Simulation summary

hexagonal Co (P6_3/mmc), [1-210]-oriented step edge, as found on vicinal surfaces inclined toward (10-10), on the (10-11) face, monolayer-high step on the unreconstructed (20-21) vicinal surface, 8.0 Å wide terraces with closely spaced top two planes, edge termination second lowest in PBEsol energy, with 6-fold coordinated Co as its least coordinated atom by r2SCAN+rVV10 on rescaled PBEsol geometries (remark: such dipoles came out smaller than the few measured ones) => step dipole moment per repeat unit (positive when it reduces the work function) 0.206 D